Calculated properties

orthorhombic Hg3CdAs8 (space group C222, No. 21) | r2SCAN+D4 (remark: doubtful: it includes the strain energy of another functional's geometry) | energy of mixing ΔE_mix (reference states: CdAs2 and HgAs2, both in space group I4122) 4.081 meV/atom